DFT results

tetragonal TiO<sub>2</sub> (titanium oxide) (space group P4<sub>2</sub>/mnm, no. 136), cleavage fracture on (111) planes, rutile-type, interlocking corrugated cut (0.24 Å), both surfaces ending in O by PBEsol on rescaled r2SCAN geometries (remark: not checked against measurements; may depend on the slab's thickness; this cut was chosen for its relaxed work, and a flat one may break fewer bonds) -> rigid W<sub>sep</sub> (both faces together, unrelaxed) 5.80 J/m^2
hexagonal VSi<sub>2</sub> (vanadium silicide) (space group P6<sub>2</sub>22, no. 180), cleavage fracture on (10-11) planes, C40-type structure, cut along a corrugated surface whose sides mesh by 0.03 Å, Si terminating both sides by RPBE on rescaled r2SCAN geometries (remark: not checked against measurements; may be of another magnetic state; this cut was chosen for its relaxed work, and a flat one may break fewer bonds) -> rigid W<sub>sep</sub> (both faces together, unrelaxed) 4.35 J/m^2, critical stress σ<sub>c</sub> for rigid cleavage, estimated at the r²SCAN peak-stress opening 32.1 GPa
hexagonal Si (space group P6<sub>3</sub>/mmc, no. 194), cleavage fracture on (0001) planes, lonsdaleite-type (2H) structure, cleaved between planes 2.37 Å apart by PBEsol on rescaled r2SCAN geometries (remark: not checked against measurements) -> rigid W<sub>sep</sub> (both faces together, unrelaxed) 3.41 J/m^2, critical stress σ<sub>c</sub> for rigid cleavage, estimated at the r²SCAN peak-stress opening 22.1 GPa